First-principles data

orthorhombic lanthanum cobalt germanide (La3CoGe2) (Pnma) | HSE06 | theoretical bandgap energy 0.00 eV
tetragonal calcium aluminum selenide (CaAl2Se4) (P4/nbm) | r²SCAN+rVV10 | theoretical bandgap energy 3.05 eV
tetragonal Am2Be2GeO7 (P-42_1m) | HSE06 | theoretical bandgap energy 3.15 eV
rhombohedral intermetallic Hf3Co8Ga (R3m) | r²SCAN | theoretical bandgap energy 0.00 eV
orthorhombic strontium calcium gallium germanide (Sr2CaGa2Ge2) (Immm) | r²SCAN | theoretical bandgap energy 0.00 eV
triclinic potassium silver neptunium chloride (KAg2NpCl8) (P-1) | HSE06 | theoretical bandgap energy 0.21 eV
monoclinic sodium neodymium holmium selenide (Na3Nd2HoSe6) (C2/m) | HSE06 (remark: 4f levels left out) | theoretical bandgap energy 2.55 eV
monoclinic CsSbSiS4 (P2_1/m) | HSE06 | theoretical bandgap energy 2.52 eV
NaTlNiF6 (P-31c) | HSE06 | theoretical bandgap energy 3.75 eV
orthorhombic C10H10CoI (Cmcm) | HSE06 | theoretical bandgap energy 2.82 eV
monoclinic neptunium oxide (Np2O5) (P2/c) | r²SCAN+U | theoretical bandgap energy 1.80 eV
orthorhombic C7H7CuINO (P2_12_12_1) | r²SCAN+rVV10 | theoretical bandgap energy 0.66 eV
orthorhombic LiSi2BO6 (Ibam) | r²SCAN | theoretical bandgap energy 6.00 eV
TlSrYCl6 (P-31c) | HSE06 | theoretical bandgap energy 5.31 eV
orthorhombic zinc aluminum sulfide (ZnAl4S7) (Pmn2_1) | r²SCAN+rVV10 | theoretical bandgap energy 3.50 eV
brannerite-type V2MgO6 | r²SCAN | theoretical bandgap energy 3.00 eV
monoclinic barium gold arsenide (BaAu4As2) (C2/m) | HSE06 | theoretical bandgap energy 0.00 eV
trigonal RaB12H12 (P31c) | HSE06 | theoretical bandgap energy 6.77 eV
orthorhombic potassium nitride (KN5) (Pnma) | r²SCAN | theoretical bandgap energy 6.05 eV
tetragonal CrKBrCl2 (P4/mmm) | HSE06 | theoretical bandgap energy 0.00 eV
Sr3Ca2Ag4 (C2/m) | r²SCAN | theoretical bandgap energy 0.00 eV
monoclinic ordered Hf0.5Ti0.5NiSn (Pm) | r²SCAN | theoretical bandgap energy 0.52 eV
Ba2BiSbSe5 (Cmc21) | r²SCAN+rVV10 | theoretical bandgap energy 0.00 eV
monoclinic lithium uranium plutonium sulfide (LiU2PuS4) (P2/m) | HSE06 | theoretical bandgap energy 0.00 eV